According to r2SCAN molecular dynamics, the recoil ejection of AlBr from the surface of aluminum (110) (clean starting surface, added bromine coverage 2.2 nm⁻²) (single 2.786 eV recoil event, entire AlBr fragment knocked perpendicularly away from the surface, initially held by 7 Al–Al bonds with its Al atom 2.31 Å lower than the highest atom, lateral cell area 0.90 nm², 0 K) has a magnetic moment within the AlBr's atomic spheres (at 23.44 fs) of 0.00 μB, a magnetic moment within the AlBr's atomic spheres (at 50.71 fs) of 0.00 μB, a magnetic moment within the AlBr's atomic spheres (at 81.88 fs) of 0.00 μB, a magnetic moment within the AlBr's atomic spheres (at 120.84 fs) of 0.00 μB, a magnetic moment within the AlBr's atomic spheres (at 167.59 fs) of 0.00 μB and a magnetic moment within the AlBr's atomic spheres (at 233.82 fs) of 0.00 μB.